Computed values

compound, symmetry, method, result, experiment
tetragonal strontium stannate, -, r²SCAN, ρ 6.38 g/cm³; energy above the convex hull of competing phases 7 meV/atom; cohesive energy (E_coh) 5.19 eV/atom, "SrSnO3 (orthorhombic, Pnma): density = 6.56 g/cm³ (powder, X-ray density)"
PaP₃, C2/m, r²SCAN, ρ 7.02 g/cm³; energy above the convex hull of competing phases 136 meV/atom; cohesive energy (E_coh) 4.87 eV/atom; N(EF) 0.60 per eV per atom, -